Computed values

Formula & Space group & System & Theory & Remark & Ionization potential (IP) [eV] & lab value \\
\hline
Ge4H & - & sheet & DFT-HSE06 & - & 4.7 & - \\
CdS$_{2}$SeZn$_{2}$ & No. 156 & (11$\bar{2}$0)-oriented surface, 5.9 Å film & PBE+D3(BJ) & - & 5.9 & - \\
α-quartz SiO2 & P3221 & (0001) surface, 7.4 Å film & HSEsol & - & 9.7 & SiO2 (amorphous): ionisation energy 9.4 eV \\
MoSeTe & No. 156 & 2D sheet, 2 layers & DFT (LDA) & - & 4.5 & - \\
AgSeTl & No. 62 & (010)-oriented surface, 4.6 Å film & DFT (LDA) & - & 4.2 & - \\
AlGa$_{2}$N$_{3}$ & No. 156 & (11$\bar{2}$0)-oriented surface, 6.4 Å film & RPBE & - & 5.6 & - \\
As$_{4}$Br$_{3}$P$_{3}$ & - & neutral missing P atom (site 2 of 3) in a sheet, 30-atom cell & DFT-PBE & doubtful & 5.0 & - \\
ordered PbS$_{0.6}$Se$_{0.4}$ & No. 166 & (11$\bar{2}$0)-oriented surface, 4.2 Å film & DFT-r2SCAN & - & 5.0 & - \\
SbScSe$_{2}$Te & No. 160 & 2D sheet, 1 layer & DFT-r2SCAN & doubtful & 5.9 & - \\
AlBN$_{2}$ & No. 160 & (11$\bar{2}$0)-oriented surface, 7.2 Å film & rev-vdW-DF2 & - & 5.0 & - \\
B1 ClNa & - & (110)-oriented surface, 4.0 Å film & DFT-r2SCAN & - & 6.9 & ClNa (Fm-3m): ionisation energy 9 eV \\
S$_{2}$W & - & neutral missing S atom in a sheet, under +1.2% of biaxial strain in its plane, 36-atom cell & DFT-PBEsol & - & 5.7 & - \\